Computed values

NbCoAl2 (No. 123) by DFT (PBEsol) -> atomic volume 14 Å^3/atom
tungsten (W) by revPBE -> D(E) averaged from about 0.2 eV below to about 0.2 eV above EF 0.456 states/eV per atom, mean carrier speed at the Fermi energy 7.922 10⁵ m/s, shear modulus (VRH average) 146.3 GPa, aggregate Young's modulus Y (VRH) 377.2 GPa, elastic constant C11 503.0 GPa, elastic constant C12 194.8 GPa [measured: shear modulus 153 GPa (bcc), Young's modulus 415 GPa (293 K), C11 501 GPa (cubic, single crystal, 293 K), C12 198 GPa (cubic, single crystal, 293 K)]
Sc2Ge2S5 (P-3m1) by hybrid DFT (HSE06) -> theoretical bandgap 1.4 eV
BaNi9Sb5 (No. 194) by DFT (PBE) -> highest spin magnetic moment among all atomic sites 0.000 Bohr magnetons